First-principles data

Task: estimate the r²SCAN result for monoclinic ordered Hg0.5Zn0.5Se0.75S0.25 (space group C2).
Answer: reciprocal of the direction-averaged inverse hole effective mass 0.154 m0, highest Γ-point phonon frequency of the simulation cell 299.1 cm⁻¹ and ΔE_mix vs. I-42d HgZnS2 and I-42d HgZnSe2 3.109 meV atom⁻¹